compound  case  functional  remark  total electron ionization cross section at 70 eV [Å²]  total electron ionization cross section at 100 eV [Å²]  total electron ionization cross section at 200 eV [Å²]  total electron ionization cross section at 500 eV [Å²]  total electron ionization cross section at 1000 eV [Å²]
gaseous W(PF3)4  name: tetrakis(trifluorophosphine)tungsten  binary-encounter-Bethe (BEB) theory on Hartree-Fock orbitals with an ωB97M-V threshold  not checked against measurements  23.4  24.7  22.2  14.5  9.17
gaseous SiMe(OEt)  name: ethoxo(methyl)silicon  binary-encounter-Bethe (BEB) theory on G0W0 levels//ωB97X-D3(BJ)  not checked against measurements  14.4  13.9  10.9  6.34  3.83
gaseous In(NH2)3  name: triamidoindium  binary-encounter-Bethe (BEB) theory on G0W0 levels//ωB97X-D3(BJ)  not checked against measurements  13.1  13.0  10.7  6.50  4.01
gaseous GaMe3(NCMe)  name: (acetonitrile)trimethylgallium  binary-encounter-Bethe (BEB) theory on G0W0 levels//ωB97X-D3(BJ)  not checked against measurements  20.4  19.8  15.8  9.48  5.85
gaseous TeI  name: tellurium monoiodide  binary-encounter-Bethe (BEB) theory on G0W0 levels//ωB97X-D3(BJ)  not checked against measurements  11.1  9.93  7.01  3.76  2.20
gaseous SiH(NsBu2)  name: (di-sec-butylamido)hydridosilicon  binary-encounter-Bethe (BEB) theory on G0W0 levels//ωB97X-D3(BJ)  not checked against measurements  29.8  28.6  22.3  12.9  7.74
gaseous Zn(OtBu)2  name: bis(tert-butoxo)zinc  binary-encounter-Bethe (BEB) theory on G0W0 levels//ωB97X-D3(BJ)  not checked against measurements  28.8  28.7  23.6  14.5  8.97
gaseous C6H5F  name: fluorobenzene  binary-encounter-Bethe (BEB) theory on G0W0 levels//ωB97X-D3(BJ)  not checked against measurements  14.2  14.0  11.4  6.83  4.18